amorphous In-Ga-Zn-O (In:Ga:Zn = 1:4:1), 12 In atoms, undefected host, quenched structure no. 3 by LAK on r2SCAN geometries (remark: such values missed their lab check, which had only other elements; a learned potential made the glass) → mean absolute ¹¹⁵In quadrupolar coupling constant C_Q over all sites 205 MHz, site-averaged magnitude of the ¹¹⁵In NMR quadrupolar coupling C_Q (8 sites with 5 O in the first coordination shell) 243 MHz, site-averaged magnitude of the ¹¹⁵In NMR quadrupolar coupling C_Q (4 sites with 6 O in the first coordination shell) 130 MHz